B3LYP-D4/C-PCM with no outer waters gives [Co(C$_2$H$_2$O$_2$S)(H$_2$O)$_4$] in water (octahedral, quartet, ligand bound by 1 carboxyl O and 1 thiol S; ligand, in any protonation state: thioglycolate) a bond length r(Co–O) to the ligand's carboxyl group of 2.087 angstrom, a bond length from Co to the ligand's thiol S of 2.323 Å, a d$_{min}$(Co–OH2) of 2.187 angstrom and a longest Co–O(H2O) bond of 2.234 angstrom.